amorphous SiO2 terminated with free OH groups at 1.4 per nm², etch step (*O)3Si(OH) + HF(g) + H2O(g) → (*O)2SiF(OH) + *OH + H2O(g) (HF breaking the Si-O back bond, with H2O as the proton's relay), reaction site: Si, initial bonds to O: 1.62, 1.63, 1.65 and 1.66 Å, bond broken: 1.66 Å, cell area: 1.45 nm²
functional: HSE06-D3(BJ)//r2SCAN+rVV10
remark: r2SCAN+rVV10 missed its lab check on barriers; one patch of a glass that a learned potential made; one site of one small amorphous model; the surface is metastable, as it has a lower form
transition-state energy (relative to the separated reactants): -0.51 eV
reverse barrier (from the adsorbed products): 2.12 eV